Si₂Zr (space group Cmcm, no. 63), one Cl atom captured by the Zr monovacancy, Cl next to 3 Zr and 7 Si, host Si displaced off the lattice sites; PBEsol on rescaled r2SCAN geometries (remark: not checked against measurements); interstitial Cl–vacancy binding energy without zero-point correction (positive = attractive) 2.28 eV; energy released when the vacancy captures an interstitial Cl atom (positive if exothermic, with r²SCAN zero-point correction) 2.29 eV
V (space group Im-3m, no. 229), Cl at a vacancy trap site, Cl next to 10 V; RPBE on rescaled r2SCAN geometries (remark: not checked against measurements; run without spin, though r2SCAN would give the crystal moments); interstitial Cl–vacancy binding energy without zero-point correction (positive = attractive) 2.32 eV; energy released when the vacancy captures an interstitial Cl atom (positive if exothermic, with r²SCAN zero-point correction) 2.36 eV
B₂Zr (space group P6/mmm, no. 191), one Cl atom captured by the B monovacancy, Cl next to 3 B and 6 Zr; RPBE on rescaled r2SCAN geometries (remark: not checked against measurements); interstitial Cl–vacancy binding energy without zero-point correction (positive = attractive) 6.17 eV; energy released when the vacancy captures an interstitial Cl atom (positive if exothermic, with r²SCAN zero-point correction) 6.23 eV
AlN₂Ti (space group I4₁/amd, no. 141), one Cl atom captured by the Ti monovacancy, Cl next to 6 N and 3 Ti and 1 Al, one Al atom moved from its own site to a site of Ti; PBEsol on rescaled r2SCAN geometries (remark: not checked against measurements; the small cell strains the interstitial, raising its energy; the lone vacancy reconstructs, with one Al atom moved from its own site to a site of Ti); interstitial Cl–vacancy binding energy without zero-point correction (positive = attractive) 1.80 eV; energy released when the vacancy captures an interstitial Cl atom (positive if exothermic, with r²SCAN zero-point correction) 1.79 eV
AlCV₂ (space group P6₃/mmc, no. 194), one Cl atom captured by the C monovacancy, Cl next to 6 V; r2SCAN+rVV10 on rescaled r2SCAN geometries (remark: not checked against measurements); interstitial Cl–vacancy binding energy without zero-point correction (positive = attractive) 2.16 eV; energy released when the vacancy captures an interstitial Cl atom (positive if exothermic, with r²SCAN zero-point correction) 2.15 eV
Al₃Ni₂ (space group P-3m1, no. 164), one Cl atom captured by the Ni monovacancy, Cl next to 4 Al; RPBE on rescaled r2SCAN geometries (remark: not checked against measurements; the lowest interstitial has a host atom off its site, which may take a high barrier to reach; in the undisturbed crystal it would dissolve less, bind to vacancies much more strongly and perhaps move faster); interstitial Cl–vacancy binding energy without zero-point correction (positive = attractive) 1.28 eV; energy released when the vacancy captures an interstitial Cl atom (positive if exothermic, with r²SCAN zero-point correction) 1.28 eV